According to HISS, low-density amorphous InGaZnO4 (5.53 g/cm³) with one O atom replaced by N (at an O site originally bonded to Ga at 1.88 Å, Zn at 1.99 Å, Ga at 2.02 Å, In at 2.31 Å) (remark: a learned potential made the glass; not checked against measurements, and a related check on crystals missed; one site in one model) has a (-/+) CTL below the CBM of 1.06 eV and a (-/+) CTL above the VBM of 2.34 eV.